## one Co atom dissolved in the fluorosilicate dielectric (SiOF) with 7% F, charge 0, mean over cells' lowest sites
r2SCAN results
remark: the glass is a bond-switching model
Co Bader charge: 0.81 e
total spin moment of the cell: 2.3 μB